compound	space group	case	functional	result
FeCoNi	Imm2	+2% equibiaxial strain in (001)	MACE-MPA-0 (machine-learned potential)	cell volume per atom 11.6 Å^3/atom
InAlB2N4	P3m1	-	LDA	average DOS within approximately ±0.2 eV of the Fermi level 0.064 states/eV per atom
Mn3S4	Fd-3m	+3.6% equibiaxial strain in (111)	PBE	cell parameter a 10.15 Å; density 3.734 g cm⁻³; ⟨dNN⟩ 2.379 Å; smallest first-neighbour distance of sulfur 2.332 Å; maximum first-shell bond length around sulfur 2.469 Å
HfZrSi2O8	I-4m2	-	PBE	calculated lowest direct band-gap energy E_dir 4.995 eV